{"formula": "tetragonal ScHfCu2", "sg": "No. 139", "xc": "DFT-LDA", "density of states within about 0.2 eV of the Fermi energy [states/eV per atom]": 1.225, "mean magnitude of the group velocity on the Fermi surface [10⁵ m/s]": 2.555}
{"formula": "tetragonal NbFePtPd", "sg": "No. 119", "xc": "GGA-PBEsol", "volume per atom [Å³ per atom]": 14.4}
{"formula": "orthorhombic Ca2Pd2CoNiP4", "sg": "No. 21", "xc": "HSE", "volume per atom [Å³ per atom]": 15.7}
{"formula": "Zr2N2O", "sg": "I4/mmm", "xc": "CAM-B3LYP", "calculated minimum direct band gap [eV]": 6.096}
{"formula": "trigonal BaNiBiO6", "sg": "No. 149", "xc": "MACE-MPA-0 (machine-learned potential)", "remark": "without LO-TO splitting", "top zone-centre optical mode [cm⁻¹]": 572}
{"formula": "rhombohedral LuAuSSe", "sg": "No. 166", "xc": "WC", "CBM effective mass [m₀]": 0.19}
{"formula": "Ti3C2Ge MAX phase", "xc": "GGA-PBEsol", "density of states within about 0.4 eV of the Fermi energy [states/eV per atom]": 0.312}
{"formula": "hexagonal Zr4C2TeSe", "sg": "No. 187", "xc": "WC", "calculated energy gap [eV]": 0.00}
{"formula": "tetragonal AgCuIn", "sg": "No. 107", "case": "(100)-plane biaxial strain: -1.5%", "xc": "r2SCAN+SOC", "density of states within about 0.2 eV of the Fermi energy [states/eV per atom]": 0.237, "mean magnitude of the group velocity on the Fermi surface [10⁵ m/s]": 12.27, "strain energy [meV per atom]": 0.342, "average in-plane normal stress (+ tensile, − compressive) [GPa]": 0.054}
{"formula": "hexagonal NbCu2Al", "sg": "No. 194", "xc": "HSE", "calculated energy gap [eV]": 0.00}
{"formula": "tetragonal SrCaLa4In2N2", "sg": "No. 139", "case": "+3.6% axial strain in the [110] direction", "xc": "GGA-PBEsol", "calculated energy gap [eV]": 0.00}
{"formula": "tetragonal TaPd", "sg": "No. 129", "xc": "HSE12s", "density of states within about 0.2 eV of the Fermi energy [states/eV per atom]": 0.385, "mean magnitude of the group velocity on the Fermi surface [10⁵ m/s]": 5.756}